Simulation summary

## the gas-phase reaction Al(tfac)3 → Al(tfac)2 + tfac, tfac: trifluoroacetylacetonato
PBE0-D3(BJ) results
r_min(Al–O), leaving ligand, reactant: 1.884 angstrom
max. Al-O bond length, leaving ligand in reactant: 1.887 angstrom
total Wiberg-Mayer bond index to the leaving ligand: 0.84
total Bader charge of the departing ligand in the reactant complex: -0.86 e
D_e to unrelaxed fragments: 632 kJ mol⁻¹